Within PBEsol, a (10-10) slab of MgO6Zn5 in P31m (14.6 Å film) is found to have a surface energy γ of 1.06 J/m^2. Within LDA, the (001) surface of rock-salt NaCl in Fm-3m (8.4 Å film) (remark: doubtful: it includes the strain energy of another functional's geometry) is found to have a surface energy γ of 0.25 J/m^2. Experiment gives the (001) surface of NaCl (Fm-3m) a surface energy of 0.3 J/m² ((001) face, extrapolated to 0 K, cleavage or contact angle). Within LDA, a (10-10) slab of MoN2Ti in P-3m1 (4.9 Å film) (remark: doubtful: it includes the strain energy of another functional's geometry) is found to have a surface energy γ of 2.48 J/m^2. The (100) surface of MnP-type MoAs in Pnma (9.1 Å film) was studied in PBE, where its surface energy γ equals 2.00 J/m^2. The (11-20) surface of InB3P2Sb2 in R3m (7.4 Å film) was studied in PET-OMat-S (machine-learned potential), where its surface energy γ equals 0.61 J/m^2. Within LDA, a (1 1 0) slab of CoRh in P4/mmm (5.6 Å film) (remark: doubtful: it includes the strain energy of another functional's geometry) is found to have a surface energy γ of 3.19 J/m^2. Within PBEsol, a (1 1 0) slab of AgSn2 in I4/mmm (6.8 Å film) is found to have a surface energy γ of 0.59 J/m^2. A (1 1 0) slab of gallium(III) phosphide (7.8 Å film) was studied in PBE, where its surface energy γ equals 0.73 J/m^2. In the lab, it shows a surface energy of 1.9 J/m² (zinc-blende, (110) face). Within LDA, a (1 1 0) slab of Al3Rh in P4/mmm (4.0 Å film) (remark: doubtful: it includes the strain energy of another functional's geometry) is found to have a surface energy γ of 1.67 J/m^2. Within PBE, a (0 0 1) slab of bcc iron in Im-3m (14.2 Å film) is found to have a surface energy γ of 2.54 J/m^2. As measured, Fe (Im-3m) has a mean surface energy of 1.95 J/m². Within SevenNet-l3i5 (machine-learned potential), a (1 1 0) slab of rock-salt gadolinium monosulfide (7.8 Å film) (remark: not the ground state) is found to have a surface energy γ of 0.98 J/m^2. The (100) surface of SnSiO4 in P-421m (4.5 Å film) was studied in PBEsol, where its surface energy γ equals 0.58 J/m^2. Within PBEsol, a (10-10) slab of wurtzite lithium chloride (13.6 Å film) (remark: doubtful: it includes the strain energy of another functional's geometry) is found to have a surface energy γ of 0.22 J/m^2. The (010) surface of Zr2Ti2VN5 in Immm (8.8 Å film) was studied in PET-OMat-S (machine-learned potential) (remark: not the ground state), where its surface energy γ equals 1.09 J/m^2. Within PBEsol, a (11-20) slab of LiRh in P-6m2 (5.3 Å film) is found to have a surface energy γ of 1.86 J/m^2. A (1 1 0) slab of indium(III) phosphide (12.6 Å film) was studied in PBE, where its surface energy γ equals 0.58 J/m^2. Experimentally, the (110) surface of InP (F-43m) has a surface energy of 0.86 J/m² ((110) face, fracture surface energy).